With DFT (PBE), we obtain for In2K5Cs7As6 in Pm a mean Cs–neighbor distance (11 nearest neighbors) of 3.998 angstrom and a mean K–neighbor distance (11 nearest neighbors) of 3.873 angstrom.